Calculated properties

The (335) facet of platinum (Fm-3m) (off-cut from (111), not reconstructed) was studied in GGA-PBEsol (remark: not checked against measurements), where its E_vac − EF equals 5.72 eV. When Pt (Fm-3m) is measured, the work function is 5.7 eV (approximate mid-value of reported values).